Crystal & Space group & System & Theory & Remark & Result & experiment \\
\hline
Ni8Co (110) surface & I4/mmm & - & r2SCAN+rVV10 & - & surface energy σ 2.9 J/m^2 & - \\
CuCd4Se5 & I-4m2 & - & r2SCAN+rVV10 & - & formation energy per atom -0.6 eV atom⁻¹ & - \\
InAg6Sr2 & P-3m1 & compare: mixture & RPBE against the same mixture relaxed again & - & ΔE_RPBE vs. competing-phase mixture 28 meV/atom & - \\
ZrRa4O6 & R-3c & - & r2SCAN & - & shear modulus μ 35 GPa; elastic modulus 90 GPa & - \\
Nb2Se2S & P2_1/m & - & r2SCAN+rVV10 & - & formation energy per atom -1.1 eV atom⁻¹ & - \\
beta-BiCsS2 & P2_1/c & - & HSE06 & - & calculated direct band gap 2.53 eV; calculated band gap in the presence of spin-orbit coupling 2.10 eV & band gap = 1.43 eV (β, CsSbS2 type) \\
NiY5S4 (001) surface & I4/m & - & r2SCAN & on (001), N next to Ni and Y, H to Ni & activation barrier Ea for NH3(ads) dissociation calculated with the r2SCAN functional 0.60 eV; transition-state (TS) energy for NH3 splitting at the r2SCAN level -0.352 eV & - \\
V4HgO10 & C2/m & neutral vacant O site (Va(O)), O-rich & r2SCAN & - & E_f 2.5 eV & - \\
YMoN3 & C2/c & Sb on Mo's site & the study of a defect (r2SCAN, against HSE06's band edges) & - & ΔEf of the defect at midgap under optimal growth conditions for its formation 3.28 eV; defect formation energy E_f (most stable site, EF at mid-gap, growth conditions favoring the defect) 3.28 eV & - \\
WInO4 (010) surface & Cmmm & - & r2SCAN & - & work function 4.5 eV & - \\
Hf5Sc5Si6 & Amm2 & - & r2SCAN+rVV10 & - & Wulff shape elongation 1.03; flatness of the equilibrium crystal shape 1.073; weighted surface energy γ̄ (Wulff shape) 1.98 J/m^2; energy of formation for a particle 5 nanometres in size -0.485 eV atom⁻¹; ECS sphericity 0.95 & - \\
ZnBa2TeO6 & Fm-3m & - & r2SCAN & - & ε_inf 4.26; frequency of the lowest Γ-point optical mode 125 cm-1; highest Γ-point phonon frequency including LO–TO splitting 704 cm-1 & - \\
Sn5S7 (100) surface & C2/m & - & r2SCAN+rVV10 & - & surface energy σ 0.3 J/m^2 & - \\
Sm2OSe2 & P21/c & - & HSE06 & 4f levels left out & calculated E_gap 2.9 eV & - \\
zinc blende CdS & F-43m & - & r2SCAN & - & electronic part of the relative permittivity at the r²SCAN level 5.49 & electronic permittivity = 5.27 (zincblende) \\
inverse spinel SnZn2O4 & Imma & gap: HSE06, wavelength: 589, thickness: 500 & r2SCAN & - & calculated Kane parameter Ep for the transition across the lowest direct bandgap 0.00 eV & - \\
ZrAg2Cs2Te4 & C222 & - & G0W0 with the Bethe-Salpeter equation (from r2SCAN) & - & lowest G₀W₀-BSE excitation energy at Q = 0 2.50 eV; calculated exciton binding energy included in the optical gap 0.25 eV & - \\
rock salt ZrN (111) surface & Fm-3m & - & r2SCAN & - & surface energy σ 2.6 J/m^2 & - \\
V4CaO8 & C2/m & element: V & PBEsol+U+V (U and V by linear response) & - & maximum local magnetic moment (PBEsol+U+V) 1.51 Bohr magnetons & - \\
ordered CuIn0.5Al0.5S2 & I-4 & - & derived from a search for surface states (r2SCAN) & may differ on a face or cut of like energy & surface-to-bulk band gap ratio (semilocal DFT) 100 % & - \\
MgZn3Te4 & I-42m & - & an optimally tuned hybrid (PBE-based) & - & tuned fraction of short-range exact exchange 35.9 %; ⟨r²⟩ − ⟨r⟩² of the Wannier function used for tuning 3.40 Å² & - \\
GaLa3O6 & Cmc2_1 & - & r2SCAN+rVV10 & - & magnetization M 0.0 μB/atom & - \\
Pd4Se & P-42_1c & - & r2SCAN & - & formation energy per atom -0.2 eV atom⁻¹ & - \\
Sr23ScZr4O32 & Cmmm & - & r2SCAN0 & - & magnetization M 0.0 μB/atom & - \\